Simulation summary

At the r²SCAN+rVV10 level, one He atom on free-standing pristine monolayer 1T-PtSe2 (at the transition state for passing through) (remark: bonds of the sheet break open) shows a total spin moment M_s of 0.00 μB.
At the transition-state theory with Eckart tunneling on PW6B95-D3(BJ)//ωB97X-D3(BJ) level, the gas-phase protolysis Si(CH3)3(N(CH3)2) + HCl → SiCl(CH3)3 + HN(CH3)2 (remark: the same calculation in ωB97M-V missed its lab check on rates; overstated, as the saddle lies below the reactants) shows a log₁₀ of the rate coefficient in cm³ molecule⁻¹ s⁻¹ at 100 °C in the high-pressure limit of -16.2, a log₁₀ of the rate coefficient in cm³ molecule⁻¹ s⁻¹ at 200 °C in the high-pressure limit of -15.8, a log₁₀ of the rate coefficient in cm³ molecule⁻¹ s⁻¹ at 300 °C in the high-pressure limit of -15.5 and a log₁₀ of the rate coefficient in cm³ molecule⁻¹ s⁻¹ at 400 °C in the high-pressure limit of -15.3.
At the RPBE level, the impurity-diffusion jump of one germanium atom into a neighboring niobium vacancy in niobium metal (Nb) (space group Im-3m, No. 229) (2.86 Å jump with fractional vector 0.5, 0.5, 0.5) (remark: not checked against measurements) shows an activation barrier for the jump of 0.56 eV.
At the HSE06 on r²SCAN+rVV10 geometries level, SnS-structured monolayer GeSe (in a form with no polar shift, on the polar form's lattice) (remark: not checked against measurements) shows an energy difference ΔE relative to the polar phase of 518.86 meV per 4-atom cell.
According to PBEsol on r²SCAN+rVV10 geometries, a t-ZrO2 (101) slab in vacuum (P42/nmc, 5 cation layers) (indexed on a 3.6 × 3.6 × 5.2 Å cell, with 4 H2O taken up on each face per 45 Å² cell) (remark: not checked against measurements) has an energy measured from the monoclinic (P21/c) bulk and a reservoir of free H2O at 0 K of -17.1 meV per cation and a parent bulk phase energy with the monoclinic (P21/c) bulk set to zero of 78.7 meV per cation.
According to DFT-r2SCAN, a Ga atom (with a share of the trapped electrons; neighbours O at 1.87, 1.90 and 1.92 Å; nearest metal In at 2.64 Å; 1.58 Å from the defect) at an O vacancy (charge 0; the missing O was bonded to 1 In and 2 Ga; nearest metals Ga at 1.6 Å, In at 1.7 Å, Ga at 2.5 Å, Zn at 3.0 Å and Ga at 3.5 Å) in amorphous InGaZnO4 of low density (5.53 g/cm³) (remark: a learned potential made the glass) has an increase in s-electron count within the atomic sphere relative to the same atom without the defect of 0.09.
At the ωB97M-V//ωB97X-D3(BJ) level, gaseous RuCl2Br⁻ (anion of: bromodichlororuthenium) shows a spin multiplicity of the ground state of 5.
According to ωB97X-D3(BJ), the entrance-channel complex of the gas-phase PtCl2(CO)2 + N2H4 → Pt(NH2NH)Cl(CO)2 + HCl protolysis (singlet) has a hydrogen–chlorine distance for the bond that the reaction forms of 2.54 Å and a Mayer bond index of the H-Cl bond that the reaction creates of 0.05.
According to PBE0-D3(BJ), the gas-phase reaction Zr(OiPr)4 + HF → ZrF(OiPr)3 + iPrOH (remark: not checked against measurements; the reactants first form a complex; the barrier from the reactants' complex may be much higher) has a one-step activation enthalpy at 298 K relative to the separated reactants of -46.3 kJ mol⁻¹ and a single-step activation entropy from isolated reactants at T = 298 K, p = 1 bar of -167 J/(mol K).
At the r²SCAN ΔSCF on r²SCAN+rVV10 geometries level, a C atom (in C6H16NSi; bonded to 3 H and Si; one of 2 alike) of the adsorbed product of the step O-H* + SiMe3(NEt2) → O-SiMe2(NEt2)* + CH4 on α-cristobalite SiO2 (101) with silanol number α_OH = 4.9 nm⁻² (single silanols) (coverage 0.61 per nm²) (remark: not checked against measurements; the product may have lower forms) shows a core-level C 1s binding-energy shift (relative to C bonded to 3 H and Si in gaseous SiMe3(NEt2)) of 0.42 eV, an initial-state part of the C 1s shift (relative to C bonded to 3 H and Si in gaseous SiMe3(NEt2)) of 0.91 eV and a final-state (screening) part of the C 1s shift (relative to C bonded to 3 H and Si in gaseous SiMe3(NEt2)) of -0.49 eV.
At the r²SCAN+rVV10 level, Gd-substituted polar orthorhombic Hf0.5Zr0.5O2 with Gd on 6.25% of cation sites and 1.56% of the O sites vacant to compensate it ((001) film at -3% biaxial strain, one quasi-random Hf15Zr15Gd2O63 cell, uniform polarization reversal through the tetragonal structure) (remark: this method missed its lab check; real films switch at far lower fields) shows an intrinsic coercive field for forward switching, from the steepest slope of the energy path of 11.3 MV/cm and an E_c,int from the path's maximum slope, backward direction of 7.4 MV/cm.
According to LAK on r²SCAN geometries, an O atom (bonded to 4 In; 3.12 Å from the defect) at interstitial H (charge +1; as a hydroxyl; nearest metals In at 2.6 Å, In at 2.6 Å, In at 2.6 Å, In at 3.1 Å and In at 3.5 Å) in amorphous In2O3 (remark: such values missed their lab check; a learned potential made the glass) has a ¹⁷O quadrupole coupling constant (C_Q) of 2.55 MHz.
At the r²SCAN+rVV10 level, polar orthorhombic (Pca21) HfO2 ((101) film at 0% biaxial strain) (remark: not checked against measurements) shows a lattice parameter a of 5.231 Å, a b-axis lattice parameter of 5.019 Å and a unit-cell dimension along the c axis of 5.043 Å.
According to HISS, C substituting for O, with F added, near the a-Al2O3/a-InGaZnO4 interface (1.2 Å into the amorphous InGaZnO4 from interface 1) (remark: one site in one model; one charge is only metastable; the glass itself may hold the carrier; a nearby site is lower; a lower state of another sort isn't counted; includes a wider rearrangement of the stack; the same calculation in HSE06 missed its lab check) has an E_t − E_v (+3/+2), a-InGaZnO4 of 4.54 eV and an E_t − E_v (+3/+1), a-InGaZnO4 of 3.93 eV.
At the PBE0-D3(BJ)//ωB97X-D3(BJ) level, the gas-phase dissociative ionization e⁻ + Ge(allyl)2 → Ge(allyl)⁺ + allyl + 2 e⁻ (remark: not checked against measurements) shows a thermochemical onset at 0 K of 8.59 eV.
At the rev-vdW-DF2 level, Al(CH3)3/Rh(211) (remark: this method missed its lab check; some starts fell apart, so it may be short-lived) shows an adsorption energy E_ads (negative = bound) of -2.34 eV and a formation energy relative to Al(s), CH4(g) and H2(g) of -0.33 eV.
According to HSE06 on r²SCAN+rVV10 geometries, P42/nmc-phase Hf0.5Zr0.5O2 whose cation sites are 3.12% Sr and whose O sites are 1.56% vacant, the vacancies compensating the dopant (clamped to the polar phase's (111) plane at -1% biaxial strain, in its own lowest orientation, one quasi-random Zr16Hf15SrO63 cell) (remark: not checked against measurements; the tetragonal cell is distorted, and is tetragonal only on average) has a calculated bandgap (counting any defect levels) of 5.53 eV.
At the HSE06-D3(BJ)//r²SCAN+rVV10 level, the reaction [C5H7O2]* + Ru(chd)(CO)3 → [C5H7O2]Ru(chd)(CO)2* + CO (Ru(chd)(CO)3 = tricarbonyl(1,3-cyclohexadiene)ruthenium) at a full inhibitor layer of acetylacetone (enol) (bound by Hacac + NH2* → C5H7O2* + NH3; 3.4 per nm²) on amorphous Si3N4 with 4.3 NH2 and 4.3 NH per nm² (1.16 nm² cell) (remark: not checked against measurements; its edge-sharing tetrahedra may be unusually reactive; one patch of a glass that a learned potential made; the slab has a lower form) shows a ΔE_r for forming the adsorbed products from the non-interacting reactants of 0.60 eV and a ΔE, separated reactants → separated products of 0.79 eV.
According to scalar-relativistic r²SCAN, a pair of neutral Bi atoms in vacuum (lowest electronic state found, spin-unrestricted) has a net number of unpaired spins at a separation of 2 Å of 0.00, a net number of unpaired spins at a separation of 2.2 Å of 0.00 and a net number of unpaired spins at a separation of 2.4 Å of 0.00.
According to HSE06 on r²SCAN geometries, an O atom (bonded to 3 In and 1 Zn; 3.60 Å from the defect) at interstitial H (charge -1; as a hydroxyl; nearest metals Zn at 2.2 Å, Zn at 2.7 Å, In at 2.7 Å, Zn at 2.7 Å and Zn at 2.8 Å) in a-In–Ga–Zn–O with cation ratio In:Ga:Zn = 1:1:4 (remark: such values missed their lab check; a learned potential made the glass; it may ionize in a larger cell; metals trap two of the electrons, and in HSE06 such forms are almost never as stable as charge +1) has a ¹⁷O quadrupole coupling constant (C_Q) of -1.86 MHz.
According to rev-vdW-DF2, cyclo[CH(SiCl)CHCHCHCH]* ⟶ cyclo[CH(Si)CHCHCHCH]* + Cl* on CoSi2(111) with Si termination (remark: this method missed its lab check) has an intrinsic activation energy of the surface step, from the adsorbed reactant of 0.74 eV.
According to ωB97M-V/SMD//B3LYP-D4, the second transition state for In–O bond cleavage by aqueous F⁻ in the In2O3 cluster model InF2(H2O)-OIn(OH)2(H2O) (3 further explicit waters, etchant at 1 mol/L, a path on which the metal first binds the new group; at this point: In-O breaks) has a Wiberg bond index of the In–O bond to the leaving group of 0.06, a q_IAO(central In) of 1.64 e and an IAO partial charge of the leaving oxygen atom of -0.94 e.
At the DFT-r2SCAN level, an N(Ga)2(Al) dangling-bond defect near the interfaces of Si3N4 with the polar faces of Al0.25Ga0.75N (1.0 Å into the Al0.25Ga0.75N from interface 2, the N face, (000-1), of Al0.25Ga0.75N against Si3N4, total charge 0, reaction: N• + H2 → N-H + H) (remark: one path at one site in one model; the bonds that change differ from those named; the released atom ends up bonded, not free; an end point may not be fully relaxed; the path dips below its start; the path dips below its end; not checked against measurements) shows a reaction energy, ΔE of -0.27 eV.
According to r²SCAN+rVV10, one CH4 molecule in Si44N62H26 model of a-SiN:H with 20% hydrogen content (at one cell's bottleneck, in a ring of 6 Si and 6 N atoms, centred 1.77 Å from the nearest atom of the undisturbed glass, closest contact H to H 1.62 Å, at the transition state) (remark: the glass is a bond-switching model) has a guest harm. vib. freq. (highest, glass fixed) of 3340 cm-1, a rigid-host harmonic frequency ω of guest mode 2 (in descending order of frequency) of 3240 cm-1, a 3rd highest harmonic vibrational wavenumber of the guest in the rigid glass of 3210 cm-1, a 4th highest harmonic frequency of the guest (host atoms fixed) of 3080 cm-1, a 5th highest harmonic frequency of the guest (host atoms fixed) of 1580 cm-1 and a 6th highest harmonic frequency of the guest (host atoms fixed) of 1530 cm-1.